Simulation summary

Q: What does PBEsol (partly with r2SCAN force constants) + T-matrix and Boltzmann transport give for P_O in corundum (Al2O3) (charge -1, no free-carrier scattering, 1e20 defects/cm³) (remark: the same calculation in r2SCAN missed its lab check on dopants that give free carriers)?
A: The mode-averaged phonon scattering rate at 2 THz due solely to defect-induced mass disorder is 0.025 ns⁻¹, the mode-averaged phonon scattering rate at 3 THz due solely to defect-induced mass disorder is 0.14 ns⁻¹, the mode-averaged phonon scattering rate at 4 THz due solely to defect-induced mass disorder is 0.49 ns⁻¹, the mode-averaged phonon scattering rate at 6 THz due solely to defect-induced mass disorder is 4.1 ns⁻¹, the mode-averaged phonon scattering rate at 8 THz due solely to defect-induced mass disorder is 14 ns⁻¹ and the mode-averaged phonon scattering rate at 12 THz due solely to defect-induced mass disorder is 27 ns⁻¹.

Task: estimate the optB88-vdW//rev-vdW-DF2 result for atomic C coadsorbed with 9.8 preadsorbed O atoms per nm² on Ru(0001) (1.02 nm² cell) (remark: the same calculation in rev-vdW-DF2 missed its lab check on clean surfaces).
Answer: ΔE_f [CH4(g)/H2(g) reference] 2.52 eV and E_ads − E_ads(clean surface), positive if weaker 1.36 eV